{"formula": "orthorhombic Ni₂Sn₃Y₃", "sg": "Cmcm, orthorhombic", "xc": "r2SCAN", "shear elastic modulus [GPa]": 52, "Young's modulus (Y) [GPa]": 131}
{"formula": "YNiF5", "sg": "C2/c", "xc": "r²SCAN+U", "shear elastic modulus [GPa]": 39, "Young's modulus (Y) [GPa]": 104}